DFT results

the sodium–rubidium neutral-atom pair in isolation (most stable electronic state found, plus sign indicates excess positive charge on the Rb side) was studied in scalar-relativistic r2SCAN, where its dipole moment (1.1 Å apart) equals 2.59 D, its dipole moment (1.2 Å apart) equals 2.72 D, its dipole moment (1.3 Å apart) equals 2.90 D, its dipole moment (1.4 Å apart) equals 3.01 D, its dipole moment (1.5 Å apart) equals 3.07 D and its dipole moment (1.6 Å apart) equals 3.08 D.